Calculated properties

Crystal, System, Functional, Result
marcasite-type nickel diarsenide, -, DFT-PBE, density of states within about 0.4 eV of the Fermi energy 0.339 states/eV per atom
Na2HCl, "(11-20)-cut slab, about 7 Å thick ({110} on the underlying cubic axes), with F for the outermost Cl", DFT (LDA), ionization energy 4.16 eV